[r²SCAN] Sm3NiAlS7 (P63): average volume per atom = 21.2 Å3/atom
[r2SCAN+rVV10 and r2SCAN] rhombohedral caesium germanium chloride: frequency of the strongest IR mode = 187 cm⁻¹, IR intensity of the most intense mode = 965 km/mol, infrared intensity sum = 1436 km/mol, highest polar longitudinal optical phonon frequency = 293 cm⁻¹